Computed values

According to PBEsol + harmonic transition-state theory on rescaled r2SCAN geometries and vibrations, Cl_i migration in IrO2 [P42/mnm, no. 136] (parallel to [001], the direction of highest diffusivity, in 1 bar HCl + 1 bar H2, treated as a dilute solid solution with no compound phases, at equilibrium Cl replaces one O and pushes it off its site) (remark: not checked against measurements; one saddle of the network is mostly a move of host atoms, with an assumed prefactor; an unconverged hop may be higher; a lower path may have been missed; reaching this path from the most stable site may cost more) has a log10 of the permeability in atoms/(m s) (100 °C) of -79.0, a log10 of the permeability in atoms/(m s) (400 °C) of -36.3 and a log10 of the permeability in atoms/(m s) (800 °C) of -16.4. At the PBEsol + harmonic transition-state theory on rescaled r2SCAN geometries and vibrations level, B_i migration in Zr [P63/mmc, no. 194] (direction of maximum diffusivity, lying in (001), in 1 bar B2H6 + 1 bar H2, extrapolated from the dilute limit ignoring compound formation) (remark: the same calculation in r2SCAN missed its lab check on diffusivities; beyond the dilute limit, so only a formal value) shows a log10 of the permeability in atoms/(m s) (100 °C) of 19.5, a log10 of the permeability in atoms/(m s) (400 °C) of 23.4 and a log10 of the permeability in atoms/(m s) (800 °C) of 25.3. According to RPBE + harmonic transition-state theory on rescaled r2SCAN geometries and vibrations, C_i migration in Ru2Al3 [I4/mmm, no. 139] (∥ [001] (fastest axis), P_CH4 = P_H2 = 1 bar, dilute behavior assumed, formation of compound phases excluded) (remark: not checked against measurements) has a log10 of the permeability in atoms/(m s) (100 °C) of -31.2, a log10 of the permeability in atoms/(m s) (400 °C) of -4.8 and a log10 of the permeability in atoms/(m s) (800 °C) of 7.7. At the PBEsol + harmonic transition-state theory on rescaled r2SCAN geometries and vibrations level, S_i migration in TiSi [Pnma, no. 62] (∥ [010] (fastest axis), P_H2S = P_H2 = 1 bar, dilute behavior assumed, formation of compound phases excluded) (remark: not checked against measurements) shows a log10 of the permeability in atoms/(m s) (100 °C) of -38.5, a log10 of the permeability in atoms/(m s) (400 °C) of -12.7 and a log10 of the permeability in atoms/(m s) (800 °C) of -0.6.